Formula  Space group  System  observed  Functional  Remark  Result
HfTa3Zn8  P3m1  -  -  MACE-MPA-0 (machine-learned potential)  -  elastic stiffness constant C44 73.88 GPa; Poisson's ratio (Hill) 0.292; longitudinal sound speed in the polycrystalline material 4.661 km s⁻¹; transverse elastic wave velocity in the polycrystal 2.524 km s⁻¹; Debye temperature (elastic) 338.4 K
TiMnCo4Pb2  P4/nmm  -  -  GGA-PBEsol  -  magnetic moment 0.9 μB/atom
MnAu3In  P2_1/m  -  -  GGA-PBEsol  -  magnetic moment 0.8 μB/atom
Ti3Ru2Ga3  P-62m  -  -  r²SCAN  -  N(E) within ~0.2 eV of EF 0.654 states/eV per atom
MnFePdNi  P2/m  -  -  TM  not the ground state  magnetic moment 1.9 μB/atom
YMn2PbSi  I4mm  -  -  PBEsol+DMFT  not the ground state  largest local d moment surviving at long times in the paramagnet 2.421 μ_B; instantaneous d-shell moment (maximum over sites) 2.904 μ_B
ZrGe  Pnma  -  -  r²SCAN  -  first-shell Ge bond distance (max.) 3.050 angstrom
chalcopyrite CdSiAs2  -  -2.25% biaxial strain in the (100) plane  -  vdW-DF2  -  electron effective mass 0.05 m0
Y4SiGeTe2  Cmmm  -  -  PET-OMat-S (machine-learned potential)  -  B0 65 GPa
SnGeSeTe  Pm  -  -  rev-vdW-DF2  -  volume per atom 28 Å3/atom
Ni8In  I4/mmm  spins ferromagnetic  -  r²SCAN  -  calculated band gap 0.0 eV
Ag2GeSTe2  Cmc2_1  -  -  PET-OMAD-S+D3(BJ) (machine-learned potential)  -  volume per atom 26 Å3/atom
YbI2  Pnnm  +1.8% shear strain between [001] and [100]  -  r²SCAN  -  strong-absorption onset (α = 10 μm⁻¹) 5.014 eV; optical reflectance for 589 nm light 11.68 %; real part of the complex refractive index at 589 nm 2.039; optical constant k at λ = 589 nm 0.000; real part of the complex refractive index at 193 nm 2.575; optical constant k at λ = 193 nm 1.477
CaS2C2O6F6  R-3  -  -  rev-vdW-DF2  -  enthalpy of formation -1.8 eV per atom
Co5Ge3  Cmmm  -1.2% biaxial strain in the (010) plane  -  GGA-PBEsol  -  a 6.409 angstrom; lattice constant b 7.606 angstrom; c-axis lattice parameter 3.651 angstrom; density 9.565 g/cm3; mean nearest-neighbour distance 2.375 angstrom; distance from cobalt to the closest atom in its first coordination shell 2.285 angstrom
MnAl  Pm-3m  +0.8% biaxial strain in the (001) plane  unstrained MnAl (τ, P4/mmm): ordered moment = 1.94 μB (for Mn)  r²SCAN  -  N(E) within ~0.2 eV of EF 0.513 states/eV per atom; mean Fermi velocity ⟨vF⟩ 5.581 10⁵ m/s; spin polarisation near the Fermi level -39.55 %; maximum local spin moment 3.346 μ_B
TaWMo2Co12  P-6m2  +1% biaxial strain in the (0001) plane  -  MACE-MPA-0 (machine-learned potential)  -  strain energy 3.465 meV per atom; mean in-plane stress (negative in compression) 4.631 GPa
Hf2MnRh  P4/mmm  -  -  r2SCAN-L  -  N(E) within ~0.2 eV of EF 0.287 states/eV per atom
CuInSnTeSe3  P1  -2.4% uniaxial strain along [010]  -  HSE  -  volume per atom 28 Å3/atom
YRu2Cd3  P6/mmm  at 20 GPa  -  r²SCAN  -  volume change -12.11 %
Mn2AlGa  P4/mmm  -  -  GGA-PBEsol  -  magnetic moment 1.2 μB/atom
Zr3VGa2C2  P-3m1  -  -  OFR2  -  N(E) within ~0.4 eV of EF 0.469 states/eV per atom
Co4Ni3Ga  I4/mmm  -  -  MACE-MPA-0 (machine-learned potential)  -  shear modulus (VRH average) 85.18 GPa; Young's modulus (Voigt–Reuss–Hill average) 222.3 GPa; elastic stiffness constant C11 276.7 GPa; elastic stiffness constant C12 171.2 GPa; elastic stiffness constant C13 150.6 GPa; elastic stiffness constant C33 228.6 GPa
Os5Sn2Si  I4/mmm  -  -  HSE  -  calculated band gap 0.0 eV